DFT results

* β-BaCu$_2$S$_2$: HSE06 + SOC undoped Seebeck coefficient (900 K) -484 μV/K
* MnRhCuAu (I$\bar{4}$m2, No. 119): r2SCAN + SOC orbital moments (spins along c, Mn) 0.015 μB, orbital moments (spins along c, Rh) -0.021 μB, orbital moments (spins along a, Mn) 0.011 μB, orbital moments (spins along a, Rh) 0.005 μB
* TiMnPd4 (C2/m): r2SCAN + SOC orbital moments (spins along b, Mn) 0.013 μB, orbital moments (spins along [1 0 −0.43], Ti) 0.003 μB, orbital moments (spins along [1 0 −0.43], Mn) 0.016 μB
* CsLiMnCl$_4$ (P2$_1$/m, No. 11): r2SCAN + SOC orbital moments (spins along [−0.62 0 1], Mn) 0.006 μB, orbital moments (spins along b, Mn) 0.005 μB
* KLiLaTe$_4$ (P4/nmm, No. 129): r2SCAN+rVV10 daylight through a 10 nm film 73 %
* La6RuCl11 (C2/m): r2SCAN+rVV10 nearest neighbours (La–Ru) 2.55 Å, nearest neighbours (La–Cl) 2.89 Å
* antiperovskite Yb$_3$PbO, electrons: HSE06 + SOC Seebeck coefficient at 900 K (doping 1e+18 per cm³) -32 μV/K, Seebeck coefficient at 900 K (doping 1e+19 per cm³) -50 μV/K, Seebeck coefficient at 900 K (doping 1e+20 per cm³) -124 μV/K, Seebeck coefficient at 900 K (doping 1e+21 per cm³) -41 μV/K
* FeNi$_4$Pt$_3$ (Immm, No. 71): r2SCAN + SOC magnetic anisotropy constant 0.12 MJ/m³, magnetic anisotropy energy 0.016 meV per magnetic atom
* Pb(110)/SrTa$_4$O$_{11}$(10$\bar{1}$2) interface: r2SCAN+rVV10 (remark: this method failed a lab check: work of separation) work of separation 0.55 J/m²
* Y$_5$HfIr$_6$ (Cmmm, No. 65): DFT-r2SCAN field gradient Vzz (Hf) -4.60 ×10²¹ V/m², field gradient's asymmetry (Hf) 0.18, quadrupole coupling size (Hf) 375 MHz, highest NQR line (Hf) 80.1 MHz
* Cu$_2$ZnSnSe$_4$ (I$\bar{4}$2m, No. 121), vanadium substitutional on Sn: DFT-HSE06 transition level above valence band (0/-1) 0.12 eV, transition level below conduction band (0/-1) 0.49 eV
* Sr$_2$Au$_2$Bi (Immm, No. 71): r2SCAN+rVV10 quadrupole coupling size (Au) 461 MHz, highest NQR line (Au) 239 MHz
* MgRh6As4 (P-6m2): DFT-r2SCAN least unscreened plasma energy over polarisations 2.79 eV, lowest plasmon 21.16 eV, width of hyperbolic range 0.00 eV
* alpha-AuSe: r2SCAN + SOC (remark: The undoped crystal's own electrons and holes change the coefficient by 10 μV/K or more up to 10²¹ per cm³ at 300 K, up to 10²¹ at 600 K and up to 10²¹ at 900 K, and the second set's often at heavier doping and lower temperature too. Those values, of which some even have their sign reversed, hang on the overlap, and on giving electrons and holes the same relaxation time. r2SCAN can close a real gap. HSE06 gives these bands no gap) undoped Seebeck coefficient (best conducting, 300 K) -3 μV/K
* P63/mmc Pr(0001) on F-43m GaN(111)A: r2SCAN+rVV10 (remark: this method failed a lab check: work of separation) work of separation 3.53 J/m²
* Na4Au2BiP (Amm2): DFT-r2SCAN field gradient Vzz (Au) -42.5 ×10²¹ V/m², field gradient's asymmetry (Au) 0.51, quadrupole coupling size (Au) 562 MHz, highest NQR line (Au) 293 MHz
* La$_2$Ni$_{15}$Au$_2$ (R$\bar{3}$m, No. 166): DFT-r2SCAN quadrupole coupling size (Au) 208 MHz, highest NQR line (Au) 104 MHz
* Y$_2$NiAuAl$_6$ (P4mm, No. 99): DFT-r2SCAN field gradient Vzz (Au) 0.86 ×10²¹ V/m², field gradient's asymmetry (Au) 0.00
* SrCu$_2$O$_2$(100)/trigonal SiO$_2$(10$\bar{1}$0) interface: r2SCAN+rVV10 shortest distance across 1.64 Å
* Ba$_3$YIrO$_6$ (R$\bar{3}$c, No. 167): DFT-r2SCAN field gradient Vzz (Ir) 3.94 ×10²¹ V/m², field gradient's asymmetry (Ir) 0.00, quadrupole coupling size (Ir) 77.8 MHz, highest NQR line (Ir) 38.9 MHz
* orthorhombic Ca$_2$Si (Pnma, No. 62), V$_{Si}$: DD-RSH-CAM (remark: further charges may be stable) transition level above valence band (+2/+1) 0.48 eV, transition level below conduction band (+2/+1) 0.20 eV
* BiCrS$_2$ (P2/c, No. 13): DFT-r2SCAN states at Fermi level 0.12 per eV per atom, unenhanced Sommerfeld coefficient 1.12 mJ/(mol K²)
* La6AuZn (I4/mmm): DFT-r2SCAN field gradient Vzz (Au) -8.60 ×10²¹ V/m², field gradient's asymmetry (Au) 0.00, quadrupole coupling size (Au) 114 MHz, highest NQR line (Au) 56.9 MHz, field gradient Vzz (Zn) -2.72 ×10²¹ V/m², quadrupole coupling size (Zn) 8.03 MHz
* BaNbVO$_6$ (P3, No. 143): DFT-r2SCAN rms displacement along one axis at 0 K (Ba) 0.041 Å, rms displacement along one axis at 0 K (Nb) 0.036 Å, rms displacement along one axis at 0 K (V) 0.041 Å, rms displacement along one axis at 0 K (O) 0.061 Å
* Ni(VO)2(PO4)2·4H2O (I4/m), at 300 K: r2SCAN+U median free path (heat carriers) 23 nm, median lifetime (heat carriers) 8.3 ps
* Ti$_2$FePt$_2$CuAl$_2$ (P$\bar{4}$m2, No. 115): r2SCAN + SOC orbital moments (spins along c, Fe) 0.021 μB, orbital moments (spins along a, Fe) 0.021 μB
* Na$_2$ZnGeO$_4$ (Pc, No. 7): DFT-r2SCAN rms displacement at 298 K (Na, a) 0.129 Å, rms displacement at 298 K (Na, b) 0.122 Å, rms displacement at 298 K (Na, c) 0.114 Å, rms displacement at 298 K (Zn, a) 0.093 Å, rms displacement at 298 K (Zn, b) 0.092 Å, rms displacement at 298 K (Zn, c) 0.092 Å
* KZn(CO3)F (P-6c2), at 300 K: DFT-r2SCAN lattice thermal conductivity (a) 1.3 W/(m K), lattice thermal conductivity (b) 1.3 W/(m K), lattice thermal conductivity (c) 2.2 W/(m K)
* HfZrCo (Ima2, No. 46): r2SCAN + SOC orbital moments (spins along [0 0.35 1], Co) 0.040 μB, orbital moments (spins along [0 1 −0.35], Co) 0.040 μB
* film of Bi$_4$Ge$_3$O$_{12}$(100) on Zr$_3$GeO$_8$(001): r2SCAN+rVV10 with HSE06 band edges (remark: this method missed its lab check) conduction offset (film less substrate) -0.75 eV
* Ba$_2$GaNbO$_6$ (Fm$\bar{3}$m, No. 225): r2SCAN with HSE06 band edges p type limit above valence band 1.86 eV, n type limit below conduction band 0.80 eV
* Ag$_3$AuSe$_3$ (P$\bar{1}$, No. 2): DFT-r2SCAN field gradient Vzz (Au) -34.0 ×10²¹ V/m², field gradient's asymmetry (Au) 0.45, quadrupole coupling size (Au) 450 MHz, highest NQR line (Au) 232 MHz